MACE-MPA-0 (machine-learned potential) gives YRhC2 (yttrium rhodium carbide) (space group Amm2) an arithmetic mean of the Voigt and Reuss shear moduli of 70.46 GPa, a Hill-averaged Young's modulus of 184.0 GPa, a νH of 0.306, a speed of sound (longitudinal, polycrystalline) of 6.202 km s⁻¹, a transverse elastic wave velocity in the polycrystal of 3.280 km s⁻¹ and a Debye temperature ΘD from the average sound velocity of 456.4 K. PBEsol predicts that ZrRh2Cu (space group P4/mmm) has an atomic volume of 14.5 Å3/atom.